HSE03 run on (100)-oriented URh2Ge2 surface [P4/nmm, No. 129], film thickness 4.1 Å (remark: not the ground state; doubtful: it includes the strain energy of another functional's geometry) finished: surface energy γ = 1.39 J/m2
PBEsol run on Ga2Al3As3Sb2 [I-4m2] finished: transverse wave speed cT in a polycrystalline solid = 2.770 km/s, Debye characteristic temperature from elastic data = 312.4 K
HISS run on (11-20)-oriented TlNiGaF6 surface [P312, No. 149], film thickness 10.4 Å finished: electron affinity (EA) = 2.53 eV
PET-OMAD-S (machine-learned potential) run on Hf2Zr3Sb3 [P63/mcm], Ti substituting for Hf, 1 in 8 finished: energy of substitution = -0.16 eV
HISS run on (10-11)-oriented alpha-boron surface, film thickness 4.0 Å finished: ionisation energy = 5.34 eV
r2SCAN run on PtNi4 [I4/m, No. 87] finished: near-Fermi-level density of states (DOS, window half-width ≈ 0.2 eV) = 1.162 states/eV per atom, spin polarisation in the vicinity of the Fermi level = -74.10 %, largest on-site spin moment = 0.831 μB
GW (G0W0 from r2SCAN) run on potassium niobium oxide [Pm, No. 6] finished: calculated largest eigenvalue gap in the neighborhood of the Fermi level = 3.474 eV, calculated energy of the lowest unoccupied state relative to the highest occupied state = 3.474 eV
PBEsol+DMFT run on NbSn2S6 [R-3, No. 148], 2D form, 1-layer-thick film finished: calculated bandgap = 0.00 eV
PET-OMat-S (machine-learned potential) run on RuIr3 [P4/mmm] finished: average volume per atom = 14.3 A^3/atom
mBEEF run on Nb4Au [C2/m, No. 12] finished: calculated bandgap = 0.00 eV
r2SCAN+SOC run on (100)-oriented Nb6VPd surface [I4/mmm, No. 139], film thickness 9.1 Å (remark: doubtful: it includes the strain energy of another functional's geometry) finished: surface energy γ = 2.23 J/m2
HISS run on PtNi2Cu3Al6 [P4mm, No. 99], Co_Ni (site 1 of 2), 1 out of 8 finished: near-Fermi-level density of states (DOS, window half-width ≈ 0.4 eV) = 0.191 states/eV per atom
BEEF-vdW run on Nb2Pt2S6TeSe [Cm, No. 8] finished: near-Fermi-level density of states (DOS, window half-width ≈ 0.4 eV) = 0.428 states/eV per atom, energy of mixing ΔE_mix (reference states: NbPtS3Se and NbPtS3Te, both in space group Pm) = -3.908 meV per atom
r2SCAN+D3(BJ)-ATM run on Ca4AuZn [P4/mmm, No. 123] finished: formation enthalpy = -0.38 eV atom⁻¹
r2SCAN run on Ca2Au4AgGa3 [P-4m2, No. 115], neutral V_Ca, supercell size: 30 atoms finished: average outward movement of the atoms coordinating the defect site = -0.003 angstrom, maximum host-atom displacement = 0.100 angstrom
r2SCAN run on HfCoIn5 [P4/mmm, No. 123], neutral V_In (11-fold site), 28-atom cell, μi = μi(pure element) finished: formation energy E_f = 0.44 eV